DFT results

## orthorhombic Al<sub>2</sub>HfSi (space group Cmcm)
PET-MAD-S 1.6 (machine-learned potential) results
mean atomic volume: 16.4 Å^3/atom

## triclinic AsAu<sub>2</sub>InS<sub>4</sub> (space group P1), at the lattice parameters of InAu<sub>2</sub>AsSe<sub>4</sub>
r2SCAN results
remark: without LO-TO splitting
highest Γ-point phonon frequency: 356 cm-1